Simulation summary

Within r2SCAN, Li2CaN2 (space group I4/mmm, tetragonal) is found to have a cell volume per atom of 10 Å³/atom. Within r2SCAN+rVV10, Mg2ZrBr6 (space group P21/m, monoclinic) is found to have a ΔEf of -1.6 eV/atom. Within HSE06, TlRh2SbO6 (space group R-3, rhombohedral) is found to have a theoretical Eg of 3.6 eV. NaLuHf2O6 (space group Pmc21) was studied in HSE06, where its theoretical Eg equals 6.6 eV. GdMn2B6 (space group Immm) was studied in r2SCAN, where its shear modulus μ equals 180 GPa and its E-modulus equals 416 GPa. Pd2Pb15 (space group I4/m, tetragonal) was studied in r2SCAN, where its net magnetic moment μ equals 0.0 μ_B/atom. Co3Rh (space group P63/mmc, hexagonal) was studied in r2SCAN, where its ΔEf equals 0.0 eV/atom. Within PBEsol+DMFT at 600 K with a fixed double counting, VO (space group C2/m) (double counting: fixed, kelvin: 600) is found to have a proportion of states on the magnetic ions at the poorer edge of the DMFT band gap, defined as 0 if the gap is absent or set by a broad band of 0.0 %. Within r2SCAN, UReB4 (space group Cmmm, orthorhombic) is found to have a bulk modulus B of 254 GPa. IrPS (space group P213, cubic) (start: r²SCAN) was studied in G0W0 from r2SCAN, where its minimum direct gap minus fundamental gap from G0W0 on top of r2SCAN equals 0.57 eV. NaMnTiF6 (space group P312, trigonal) was studied in PBEsol, where its ρ_calc equals 3.24 g/cc. Within r2SCAN, cubic Laves phase ScCo2 is found to have a ferromagnetic stabilization energy at fixed geometry of 91.4 meV per magnetic atom, a Δ(E_AFM − EFM) per +1% volumetric strain of 0.89 meV per magnetic atom, a relative volume excess of the ferromagnetic state over the antiparallel spin state of 0.50 % and a moment magnitude with parallel spin alignment relative to that with antiparallel alignment of 1.15. Within r2SCAN+U, Li2NiFe2O5 (space group Cmcm) is found to have a ρ_calc of 4.92 g/cc and a decomposition energy (negative if stable) of 13 meV per atom. Within vdW-DF-cx, PbSbO2I (space group C2/m, monoclinic) (no spin) is found to have a ρ_calc of 7.55 g/cc. HoMgGa (space group P-62m, hexagonal) was studied in r2SCAN, where its cell volume per atom equals 22 Å³/atom. Within diffusion Monte Carlo on cohesion (with LDA's fixed nodes, against r2SCAN), olivine-type beryllium aluminium oxide is found to have a change in cohesive energy on going from DFT to diffusion QMC of -0.03 eV/atom.